Calculated properties

We ran r²SCAN on Rh₂Pt (space group Immm) and found that its free-carrier plasma energy without interband screening is 8.86 eV, its smallest principal Drude plasma energy ħω_p is 8.67 eV, its quasi-static Q_LSPR (−ε_1/ε_2) at 633 nm is 1.2, its solar energy absorption of an opaque layer is 17 %, its visible transmittance T_vis at a film thickness of 10 nm is 12 % and its bandwidth of hyperbolic dispersion is 0.00 eV.

When La₄Ag₃Au (space group P4/mmm) is calculated with r²SCAN, the free-carrier plasma energy without interband screening is 4.85 eV, the smallest principal Drude plasma energy ħω_p is 4.48 eV, the position of the lowest plasmon resonance is 10.53 eV, the quasi-static Q_LSPR (−ε_1/ε_2) at 633 nm is 0.18, the solar energy absorption of an opaque layer is 41 % and the visible transmittance T_vis at a film thickness of 10 nm is 32 %.

When BaMgGa₂Sn₂ (space group P3̄m1) is calculated with r²SCAN, the free-carrier plasma energy without interband screening is 4.30 eV, the smallest principal Drude plasma energy ħω_p is 1.91 eV, the position of the lowest plasmon resonance is 11.65 eV, the quasi-static Q_LSPR (−ε_1/ε_2) at 633 nm is 0.05, the solar energy absorption of an opaque layer is 36 % and the visible transmittance T_vis at a film thickness of 10 nm is 14 %.

We ran r²SCAN on Pd₁₂Cu₃Al (space group P4/mmm) and found that its free-carrier plasma energy without interband screening is 5.46 eV, its smallest principal Drude plasma energy ħω_p is 5.36 eV, its quasi-static Q_LSPR (−ε_1/ε_2) at 633 nm is 0.70, its solar energy absorption of an opaque layer is 28 %, its visible transmittance T_vis at a film thickness of 10 nm is 24 % and its bandwidth of hyperbolic dispersion is 0.00 eV.

When Fe₇Ir (space group Im3̄m) is calculated with r²SCAN, the free-carrier plasma energy without interband screening is 5.11 eV, the position of the lowest plasmon resonance is 16.06 eV, the quasi-static Q_LSPR (−ε_1/ε_2) at 633 nm is 0.06, the solar energy absorption of an opaque layer is 38 %, the visible transmittance T_vis at a film thickness of 10 nm is 22 % and the interband ε_2 averaged over 800–2500 nm is 36.

When Y₃Au₂Ga₄ (space group C2/m) is calculated with r²SCAN, the free-carrier plasma energy without interband screening is 3.16 eV, the smallest principal Drude plasma energy ħω_p is 2.70 eV, the position of the lowest plasmon resonance is 13.50 eV, the quasi-static Q_LSPR (−ε_1/ε_2) at 633 nm is 0.14, the solar energy absorption of an opaque layer is 44 % and the visible transmittance T_vis at a film thickness of 10 nm is 26 %.

When SrAg2Al (space group Pnma) is calculated with r²SCAN, the free-carrier plasma energy without interband screening is 2.88 eV, the smallest principal Drude plasma energy ħω_p is 1.94 eV, the position of the lowest plasmon resonance is 8.66 eV, the quasi-static Q_LSPR (−ε_1/ε_2) at 633 nm is 0.39, the solar energy absorption of an opaque layer is 36 % and the visible transmittance T_vis at a film thickness of 10 nm is 23 %.

We ran r²SCAN on LaMgSn₆ (space group P4/mmm) and found that its free-carrier plasma energy without interband screening is 5.49 eV, its smallest principal Drude plasma energy ħω_p is 4.88 eV, its position of the lowest plasmon resonance is 13.11 eV, its quasi-static Q_LSPR (−ε_1/ε_2) at 633 nm is 0.69, its solar energy absorption of an opaque layer is 25 % and its visible transmittance T_vis at a film thickness of 10 nm is 15 %.